Computed values

MEAM (force field) run on Fe2 Mn1 in Cmmm, No. 65 finished: bulk elastic modulus = 162 GPa
HSE06@PBE run on Al1 Ga1 In2 O8 Zn2 in C2/m, No. 12 finished: theoretical energy band gap = 3.23 eV
HSE06@PBE run on (100)-oriented Al2 B1 P3 surface in I-4m2, No. 119, 7.2 Å thin film finished: valence band maximum below the vacuum level = 5.53 eV
optB88-vdW run on N3 Nb1 Ta2 in P-62m, No. 189 finished: theoretical energy band gap = 0.00 eV
optB88-vdW run on Mo1 S8 W3 in Imm2, No. 44, neutral vacant W site (VW) (site 2 of 2), supercell size: 24 atoms, reference: pure elements (remark: doubtful: it includes the strain energy of another functional's geometry) finished: energy of formation = 5.73 eV
PBEsol run on (100)-oriented E-phase TiNiSi surface, 6.1 Å thin film finished: vacuum work function = 4.66 eV
PBE0 run on In2 S1 Se1 in P-3m1, No. 164, 2D sheet, thickness of 2 layers finished: theoretical minimum direct band gap = 2.683 eV
PBE+D3(BJ) run on S1 Se1 W1 in Cm, No. 8 finished: volume = 18.7 Å3/atom
PBE run on O8 Ta3 Ti1 in P2/m, No. 10 finished: E_form = -2.75 eV per atom
PBE run on BaSrTiPbO6 in Pmm2 finished: average distance between Sr and its 12 nearest neighbours = 2.981 Å
PET-OMAD-S (machine-learned potential) run on (010)-oriented marcasite-type copper diselenide surface, 15.3 Å thin film finished: surface formation energy = 0.23 J/m2
LDA run on Au2 Ca1 Cd1 in Fm-3m, No. 225 finished: DOS within ~0.4 eV of EF = 0.365 states/eV per atom
WC run on As1 Ga2 Sb1 in P3m1, No. 156, neutral vacant As site (VAs), supercell size: 36 atoms, reference: pure elements (remark: doubtful: it includes the strain energy of another functional's geometry) finished: energy of formation = 2.41 eV
r2SCAN run on (010)-oriented Ge1 Si1 Zr2 surface in Pmn2_1, No. 31, 21.0 Å thin film finished: vacuum work function = 2.58 eV
vdW-DF-C09 run on (100)-oriented Al4 Cu1 Ru1 surface in I422, No. 97, 11.9 Å thin film finished: vacuum work function = 4.06 eV
PBE run on (110)-oriented scandium orthotantalate surface in I4_1md, No. 109, 9.5 Å thin film finished: CBM depth below vacuum = 4.00 eV
HSE06@PBE run on Na5Cl3I2 in C2/m, (100) surface, 6.1 Å film finished: theoretical energy band gap = 4.04 eV
PBEsol run on Ga1 In4 Sb5 in Imm2, No. 44 finished: E_form = -0.07 eV per atom
SevenNet-0 (machine-learned potential) run on Co1 Ni2 Si6 in P-3m1, No. 164, neutral vacant Si site (VSi) (next to 1 Co and 3 Ni), supercell size: 36 atoms, reference: pure elements finished: energy of formation = 0.64 eV
r2SCAN run on C1 Ge2 Si8 Sn1 in C2, No. 5 finished: E_form = 0.19 eV per atom
PW91 run on Ni2 Si2 Y1 in I4/mmm, No. 139 finished: DOS within ~0.4 eV of EF = 0.597 states/eV per atom
PBE run on Cd2 Co3 Mg1 O6 in Cm, No. 8 finished: E_form = -1.04 eV per atom
MACE-MPA-0 (machine-learned potential) run on normal spinel dizinc stannate in Fd-3m, No. 227 finished: isotropic aggregate VP = 5.915 km s⁻¹, speed of sound (shear waves, polycrystal) = 2.797 km s⁻¹, Debye temperature from elastic constants = 409.7 K
PBE run on ZnGeAs2 in R3m, neutral As-on-Ge antisite, 28-atom cell, from the pure elements (remark: doubtful: it includes the strain energy of another functional's geometry) finished: energy of formation = 0.83 eV
PBE run on (010)-oriented MnP-type zirconium monotelluride surface, 3.8 Å thin film finished: DOS within ~0.2 eV of EF = 1.163 states/eV per atom
LDA run on (10-10)-oriented Mg1 Se2 Zn1 surface in P6_3mc, No. 186, 10.8 Å thin film finished: valence band maximum below the vacuum level = 6.09 eV
MACE-MPA-0 (machine-learned potential) run on PtSeTe in P3m1, Br substituting for Se, 1 in 9 finished: substitution energy = 0.24 eV
LDA run on zirconium chloride in P2/c, No. 13 (remark: doubtful: it includes the strain energy of another functional's geometry) finished: E_form = -2.01 eV per atom; vs expt.: formation enthalpy = -231.9 kcal/mol (298 K)
PBE run on Li2 N1 O6 P1 in R32, No. 155, Pt-for-Li substitution (PtLi), 12.5% Pt doping finished: theoretical max. energy gap near EF = 0.596 eV, theoretical HOMO-LUMO gap = 0.000 eV
MACE-MPA-0 (machine-learned potential) run on Cl3 P1 Y2 in P4/mmm, No. 123 finished: E_form = -1.88 eV per atom
PET-OMat-S (machine-learned potential) run on Al1 Ga2 In2 Sb5 in C2, No. 5, Cd-for-Ga substitution (CdGa) (site 2 of 2), 1 of 6 replaced finished: substitution energy = 0.35 eV
PET-OMat-S (machine-learned potential) run on gallium monophosphide, Te-for-P substitution (TeP), 1 of 27 replaced finished: substitution energy = 0.66 eV